Formula; Space group; System; Method; Remark; Ionisation energy [eV]
SrErCuS3; Cmcm; (001) surface, ending in half a plane of SrCuS over S, from the bulk band edges; r²SCAN; 4f levels left out; 4.8
Mg3HgS4; P-43m; (210) surface, ending in half a plane of Mg over S, from the bulk band edges; r²SCAN; -; 6.4
Pr2O2Te; I4/mmm; (101)-oriented surface, top layer Pr, then O, from the bulk band edges; HSE06; 4f levels left out; 3.1
Sn4MnTe5; I4; (110)-oriented surface, top layer Sn, then Te, from the bulk band edges; r2SCAN+rVV10; -; 4.2
AgRb2AsS4; P-1; (001)-oriented surface, top layer S, then Rb, from the bulk band edges; r2SCAN+rVV10; -; 4.5
Ba3Sb2O; Pbam; (110)-oriented surface, top layer Ba, then O, from the bulk band edges; r2SCAN+rVV10; -; 3.5
half-Heusler RhScTe; -; (100)-oriented surface, top layer half a plane of Rh, then ScTe, from the bulk band edges; r²SCAN; -; 3.7
MnMg4Te4Se; I-4; (132)-oriented surface, top layer Mg, then Mg2MnTe4Se, from the bulk band edges; r2SCAN+rVV10; -; 6.0